N atoms dispersed at random in the lattice interstices of Al3Sc (No. 221) (defect-to-lattice-site ratio 5.8:100) was studied in GGA-PBEsol, where its closest N···N contact equals 2.87 Å, its smallest separation between any nitrogen atom and its nearest scandium neighbour equals 2.11 Å, its smallest separation between any nitrogen atom and its nearest aluminum neighbour equals 1.97 Å, its closest Sc···Sc contact equals 3.80 Å, its smallest separation between any scandium atom and its nearest aluminum neighbour equals 2.76 Å and its closest Al···Al contact equals 2.80 Å. Within GGA-PBEsol, randomly placed N vacancies in Mo2N (I41/amd) (3.1 per 100 lattice sites, or 9% of the N sites) (remark: the perfect host distorts too; even the perfect host changes shape in PBEsol, so it may not keep this structure) is found to have a closest N···N contact of 2.76 Å, a smallest separation between any nitrogen atom and its nearest molybdenum neighbour of 2.06 Å and a closest Mo···Mo contact of 2.64 Å. Within GGA-PBEsol, N atoms dispersed at random in the lattice interstices of CuAl2 (No. 140) (defect-to-lattice-site ratio 11.9:100) (remark: a cell changed shape, which a film might not allow) is found to have a closest N···N contact of 4.34 Å, a smallest separation between any nitrogen atom and its nearest copper neighbour of 3.03 Å, a smallest separation between any nitrogen atom and its nearest aluminum neighbour of 1.86 Å, a closest Cu···Cu contact of 2.34 Å, a smallest separation between any copper atom and its nearest aluminum neighbour of 2.46 Å and a closest Al···Al contact of 2.62 Å. Within GGA-PBEsol, Ta2N in the amorphous state (liquid-quenched) (remark: a learned potential made the glass) is found to have a N–N distance of closest approach of 2.45 Å, a min. N-to-Ta NN distance of 1.96 Å and a Ta–Ta distance of closest approach of 2.56 Å. Randomly distributed N vacancies in HfN (No. 225) (12.0 defects per 100 lattice sites, i.e. 24% of the N sublattice) was studied in GGA-PBEsol, where its closest N···N contact equals 3.12 Å, its smallest separation between any nitrogen atom and its nearest hafnium neighbour equals 2.16 Å and its closest Hf···Hf contact equals 3.06 Å. Within GGA-PBEsol, randomly distributed W vacancies in W2N (No. 141) (12.0 defects per 100 lattice sites, i.e. 18% of the W sublattice) is found to have a closest N···N contact of 2.53 Å, a smallest separation between any nitrogen atom and its nearest tungsten neighbour of 1.80 Å and a closest W···W contact of 2.53 Å. Within GGA-PBEsol, randomly distributed N vacancies in ZrN (No. 225) (12.0 defects per 100 lattice sites, i.e. 24% of the N sublattice) is found to have a closest N···N contact of 3.18 Å, a smallest separation between any nitrogen atom and its nearest zirconium neighbour of 2.18 Å and a closest Zr···Zr contact of 3.07 Å. N atoms dispersed at random in the lattice interstices of NiAl (No. 221) (defect-to-lattice-site ratio 2.8:100) was studied in GGA-PBEsol, where its closest N···N contact equals 3.16 Å, its smallest separation between any nitrogen atom and its nearest aluminum neighbour equals 1.91 Å, its smallest separation between any nitrogen atom and its nearest nickel neighbour equals 1.85 Å, its closest Al···Al contact equals 2.75 Å, its smallest separation between any aluminum atom and its nearest nickel neighbour equals 2.28 Å and its closest Ni···Ni contact equals 2.47 Å.